Task: estimate the PBEsol result for K2H6PbO6 (R-3) (remark: doubtful: it relaxed to a cell whose proportions differ from the given one's by over 8%).
Answer: static k value 8.6

Q: What does PBEsol give for GaAl6P4As3 (R3m) (-2% isotropic strain within the (11-20) plane)?
A: The static k value is 11.1.

Task: estimate the r2SCAN+D3(BJ)-ATM result for anticotunnite Li2O (+1.2% isotropic strain within the (001) plane).
Answer: static k value 14.0
Experiment gives unstrained Li2O (Fm-3m) a static permittivity of 8.8 (polycrystal, 298 K).

Q: What does PBEsol give for RbMg4Sb3 (rubidium magnesium antimonide) (P4/mmm) (remark: doubtful)?
A: The static k value is 16.4.

Q: What does r2SCAN give for NbVO5 (Pmn21)?
A: The static k value is 40.1.

Task: estimate the r2SCAN result for Sr4Se2BrCl3 (Cm).
Answer: static k value 7.4

Task: estimate the PBEsol result for Li2AgAuTiS4 (I222).
Answer: static k value 9.0

Q: What does PBEsol give for pyrite-type CdO2?
A: The static k value is 10.2.

Q: What does PBEsol give for CsRbNa2Ti2O6 (Amm2)?
A: The static k value is 11.2.

Task: estimate the r2SCAN result for ZnSiF6 (R-3).
Answer: static k value 5.6

Q: What does PBEsol give for Rb2Ag2ThO4 (rubidium silver thorium oxide) (C2/m)?
A: The static k value is 10.5.

Q: What does r2SCAN give for GaAl5P5As (Cm) (-1% isotropic strain within the (001) plane)?
A: The static k value is 9.9.

Task: estimate the PBEsol result for Ga4P3As (P3m1) (+0.5% biaxial strain in the (11-20) plane) (remark: doubtful).
Answer: static k value 12.9

Q: What does r2SCAN give for Sb2O5 (Fdd2) (-1% isotropic strain within the (001) plane)?
A: The static k value is 8.7.
Experiment gives Sb2O5 (phase not stated) a static permittivity of 20 (anodic passive film on the metal).

Task: estimate the r2SCAN+D3(BJ)-ATM result for LaBi2O4Br (P4/mmm) (-0.8% [100] uniaxial strain).
Answer: static k value 29.2

Q: What does r2SCAN+D4 give for MgK2ZnH2F4 (I4/mmm)?
A: The static k value is 9.1.